| crystal | space group | theory | remark | E_rel (reference: Cm ordering, 33% unlike pairs) [meV per atom] |
|---|---|---|---|---|
| In3NAsSb | Cm | HSE06 | doubtful: it includes the strain energy of another functional's geometry | -1.970 |